Cd5MnBr12 (space group C2/m) | r2SCAN+U+rVV10 | shortest Mn–Br bond length 2.71 angstrom | shortest Cd–Br bond length 2.78 angstrom
Al3 Cr1 Hf2 (space group P6_3/mmc, hexagonal) | DFT-r2SCAN | nearest-neighbour Al–Al distance 2.60 angstrom | shortest Cr–Al bond length 2.63 angstrom | shortest Hf–Al bond length 3.00 angstrom
I6 K1 Li1 Sr2 (space group R3, rhombohedral) | r2SCAN+rVV10 | shortest Li–I bond length 3.06 angstrom | shortest Sr–I bond length 3.23 angstrom | shortest K–I bond length 3.35 angstrom
La1 Pd5 Si2 (space group Immm, orthorhombic) | DFT-r2SCAN | shortest Pd–Si bond length 2.36 angstrom | shortest La–Si bond length 3.21 angstrom
Br6 Li1 Sr2 Tl1 (space group R3, rhombohedral) | r2SCAN+rVV10 | shortest Li–Br bond length 2.79 angstrom | shortest Sr–Br bond length 3.00 angstrom | shortest Tl–Br bond length 3.16 angstrom
Ca3 O9 Si2 Zr1 (space group P2_1/c, monoclinic) | DFT-r2SCAN | shortest Si–O bond length 1.60 angstrom | shortest Zr–O bond length 1.99 angstrom | shortest Ca–O bond length 2.32 angstrom
barium iridate (space group P6_3mc, hexagonal) | DFT-r2SCAN | shortest Ir–O bond length 2.02 angstrom | shortest Ba–O bond length 2.85 angstrom
TiMnIrGe (space group F-43m) | DFT-r2SCAN | shortest Mn–Ge bond length 2.58 angstrom | shortest Ti–Ir bond length 2.58 angstrom | shortest Ti–Mn bond length 2.58 angstrom
CsMgPO4 (space group Pnma) | DFT-r2SCAN | shortest P–O bond length 1.53 angstrom | shortest Mg–O bond length 1.90 angstrom | shortest Cs–O bond length 3.17 angstrom
C10H14Cl2N8O3 (space group P-1) | r2SCAN+rVV10 | shortest H–N bond length 1.02 angstrom | shortest C–H bond length 1.08 angstrom | shortest C–O bond length 1.23 angstrom | shortest C–N bond length 1.31 angstrom | shortest C–Cl bond length 1.71 angstrom
Ba2In2O5 (space group I-42m) | DFT-r2SCAN | shortest In–O bond length 2.05 angstrom | shortest Ba–O bond length 2.67 angstrom
Al1 Au2 Ni1 (space group P4mm, tetragonal) | DFT-r2SCAN | shortest Ni–Al bond length 2.43 angstrom | shortest Au–Ni bond length 2.69 angstrom | shortest Au–Al bond length 2.70 angstrom